[DFT-HSE06] TaBO4(110) (#141), terminated by 2 O over TaB, from the bulk band edges: electron affinity = 4.18 eV